Compound	Symmetry	Case	Method	Remark	Result
Pd8Si2P	C2/m, No. 12	-	PBEsol	without LO-TO splitting	highest zone-center phonon 385 cm-1
CaScSe2	-	(100) film, about 8 Å thick ({110} on the underlying cubic axes)	PBEsol	-	work function 2.90 eV
NiMnGe	Pnma, No. 62	-	r2SCAN	-	formation energy -0.33 eV/atom
(100) Ir2TiScLa surface	I-4m2, No. 119	film 4.3 angstroms in thickness	PBEsol+DMFT	-	largest lasting moment of a d shell in the paramagnet 0.188 μB; largest instantaneous moment of a d shell 1.581 μB; mass enhancement of the quasiparticles 1.091
TiCoGeSi	Pmn21	(100) surface, 7.6 Å film	WC	-	density of states within about 0.2 eV of the Fermi level 0.747 states/eV per atom
Al7P4As2Sb	R3m, No. 160	neutral phosphorus vacancy (V_P) (site 3 of 4), 56-atom supercell, elemental reference states	AM05	doubtful: it includes the strain energy of another functional's geometry	formation energy 3.63 eV
Lu2O2Se	P-3m1	(11-20) surface, 5.6 Å film	HSE06	-	computed smallest direct gap 2.534 eV
GdSi	-	(010) film, about 8 Å thick, with Ti for the outermost Gd	r2SCAN	-	density of states within about 0.2 eV of the Fermi level 0.457 states/eV per atom; spin polarisation near the Fermi level 41.52 %; largest spin moment on one atom 7.278 μB
(010) VNbC surface	C2/m, No. 12	film 9.0 angstroms in thickness	r2SCAN	-	density of states within about 0.2 eV of the Fermi level 0.590 states/eV per atom
In3RhMg12	P4/mmm, No. 123	gallium substituting for indium (Ga_In) (site 2 of 2), 1 out of 6	HSE06	-	substitution energy 0.10 eV
Cu4Lu3YC4	I-42m, No. 121	-	r2SCAN+SOC	-	energy of mixing from YCuC and LuCuC in the P42/mmc structure 1.493 meV/atom
ZrNb3Ti2Ge4	Amm2	-	PBEsol	-	formation energy -0.69 eV/atom